Calculated properties

Ge2Si3C5 (space group R3m, rhombohedral), neutral C monovacancy (VC) (site 2 of 5), 40 atoms per supercell by DFT-PBEsol -> mean radial displacement of the defect's first coordination shell (positive outward) 0.081 angstrom, largest displacement of a host atom 0.179 angstrom